- SiOCH, modeled as methylated amorphous SiO$_2$ with 2.8 Si-CH$_3$ and 1.4 OH per nm², reaction O-H* + Ru(EtCp)2 → O-Ru(EtCp)* + EtCpH (Ru(EtCp)2 = bis(ethylcyclopentadienyl)ruthenium) at a full inhibitor layer of 1,3-dimethylimidazol-2-ylidene (bound by IMe + H* → C5H9N2*; 0.7 per nm²), simulation cell cross-section 1.45 nm²: optB88-vdW//r2SCAN+rVV10 (remark: not checked against measurements; one patch of a glass that a learned potential made; the slab may have a lower form) E$_{TS}$ relative to the separated reactants 1.06 eV, activation energy from the adsorbed state 2.21 eV, E$_{TS}$(inhibited) − E$_{TS}$(uninhibited), each at its best site 0.25 eV, reaction energy from the separated reactants to the adsorbed products 0.12 eV, energy of the separated products relative to the separated reactants 1.74 eV